First-principles data

Within DFT-r2SCAN, Cs3Pb3BiSb2 (P3m1) is found to have a net magnetization of 0.00 μB per atom. Within DFT-PBE, RbY2H7 (Cmmm) is found to have a net magnetization of 0.00 μB per atom. Within DFT-r2SCAN, hexagonal NaBC (P63/mmc) is found to have a net magnetization of 0.00 μB per atom. hexagonal Mo2Ni3Si (P63/mmc) was studied in DFT-PBE, where its net magnetization equals 0.00 μB per atom. tetragonal SrCrCl4 (I4/mcm) was studied in r2SCAN+U, where its net magnetization equals 0.00 μB per atom. Within DFT-PBE, Ti3AlC (Pm-3m) is found to have a net magnetization of 0.00 μB per atom. trigonal NaLi2FeF6 (P-31c) was studied in r2SCAN+U, where its net magnetization equals 0.00 μB per atom. Within DFT-PBE, rhombohedral CdAl2SeS3 (R-3m) is found to have a net magnetization of 0.00 μB per atom.